With r²SCAN with spin-orbit coupling, we obtain for CH<sub>3</sub>NH<sub>3</sub>SnCl<sub>3</sub> (Pm) a r2SCAN-calculated Rashba SOC parameter α of the VB edge of 0.46 eV Å and a r2SCAN VBM valley splitting of 0.000 meV.
With r²SCAN with spin-orbit coupling, we obtain for SrLaSn<sub>2</sub>As<sub>3</sub> (R3m) a r2SCAN-calculated Rashba SOC parameter α of the VB edge of 0.47 eV Å and a r2SCAN VBM valley splitting of 0.000 meV.
Calculations on PbHfO3 (R3c) with r²SCAN with spin-orbit coupling yield a r2SCAN-calculated Rashba SOC parameter α of the VB edge of 0.35 eV Å and a r2SCAN VBM valley splitting of 0.000 meV.
With r²SCAN with spin-orbit coupling, we obtain for calcium hafnium oxide (Ima2) a r2SCAN-calculated Rashba SOC parameter α of the VB edge of 0.19 eV Å and a r2SCAN VBM valley splitting of 0.000 meV.